Computed values

gaseous SnH3Cl, name: chlorotrihydridotin by binary-encounter-Bethe (BEB) theory on Hartree-Fock orbitals with an ωB97M-V threshold (remark: not checked against measurements) => total electron impact ionisation cross-section at 100 eV 7.83 Å², total electron impact ionisation cross-section at 200 eV 5.81 Å², total electron impact ionisation cross-section at 500 eV 3.23 Å², total electron impact ionisation cross-section at 1000 eV 1.91 Å²